Simulation summary

We ran LDA on PBEsol geometries on Al lattice sites left vacant at random in orthorhombic ZrAl in Cmcm, #63 (6.2 defects per 100 lattice sites, i.e. 12% of the Al sublattice) (remark: run without spin, though such a defect may be magnetic) and found that its N(E_F) is 0.85 states/(eV atom).